Simulation summary

r2SCANh run on BeHg3S2Se2 [Fmm2], ε_biax = -2% in the (001) plane finished: theoretical band gap = 1.0 eV
PBEsol on HSE06 bands with spin–orbit coupling run on MgZn3O4 [R-3m] finished: electron mobility at 300 K (mean over directions) = 290.8 cm²/(V s), electron mobility at 300 K (in the basal plane) = 287.0 cm²/(V s), electron mobility at 300 K (along c) = 298.3 cm²/(V s)
r2SCAN+D3(BJ) run on yttrium fluoroselenide [P4/nmm] (remark: without LO-TO splitting) finished: highest zone-center phonon frequency = 322 cm⁻¹
HISS run on FeGa2Si [P63/mmc], ε_biax = -3.6% in the (0001) plane finished: theoretical band gap = 0.0 eV
GGA-PBEsol run on 4H hexagonal elemental silver, ε_biax = +2% in the (0001) plane (remark: without LO-TO splitting) finished: highest zone-center phonon frequency = 180 cm⁻¹
r²SCAN run on V2Ni2PtPd [Pmm2], -1.5% biaxial strain parallel to (100), zero out-of-plane strain finished: density of states within about 0.2 eV of the Fermi level = 0.782 states/eV per atom, energy relative to the unstrained cell = 10.13 meV/atom, mean in-plane stress, positive in tension = -8.899 GPa
optPBE-vdW run on CoAg2Cu [P4/mmm] finished: formation energy = 0.3 eV per atom
LDA run on scandium(III) selenide [Immm], -0.5% strain applied along the [010] axis finished: volume = 23 Å³ per atom
SevenNet-0 (machine-learned potential) run on YGaF6 [Fm-3m] finished: lowest optical phonon at the zone centre (negative if imaginary) = -31.14 cm⁻¹
PET-OMat-S (machine-learned potential) run on InGa3P3Sb [Pm] finished: lowest optical phonon at the zone centre (negative if imaginary) = 43.30 cm⁻¹
PET-OMat-S (machine-learned potential) run on La2Fe2MnRhSi4 [C222] finished: formation energy = -0.7 eV per atom
BEEF-vdW run on Bi3AsS2Se4 [Cm] (remark: doubtful) finished: hole mass (harmonic mean over directions) = 0.778 m_e